Calculated properties

HSE06 ΔSCF on r2SCAN+rVV10 geometries run on fluorinated m-HfO₂(1̄11) slab with 18.3 F atoms per nm² of surface, surface Hf atom (bonded to 3 O and 4 F, and to S of the adsorbate; 2.1 Å below the adsorbate-free surface's top heavy atom) beside intact adsorbed MeSH, coverage 0.76 per nm² (remark: its lab check passed, but had no case like this; the surface is metastable, as it has a lower form; its calibration, in a metal, may not carry over; a bond of the surface opens; less sure for a transition metal in a compound) finished: Hf 4f7/2 binding energy (referenced to the vacuum level of the adsorbate-free surface, calibrated to one measured line) = 24.81 eV